1. WMo2 (Fmmm), (111) surface: DFT (r2SCAN) work function 4.26 eV
2. tantalum niobium boride (TaNbB) (No. 63), (061) slab: r²SCAN+rVV10 work function 4.73 eV
3. BaCu4As3 (P4/mmm), (102) surface: DFT (r2SCAN) work function 4.30 eV
4. yttrium hafnium nitride (Y₃HfN₄) (No. 12), (101) slab: DFT (r2SCAN) work function 1.71 eV